Simulation summary

Calculations on a (1 1 0)-oriented tetragonal ScLa4Mg3 surface (P4/mmm) (13.7 Å film) with DFT-r2SCAN yield a ⟨dNN⟩ of 3.335 Å, a z_max − z_min of the slab's atomic positions of 11.22 Å and a shortest interatomic distance of 3.109 Å.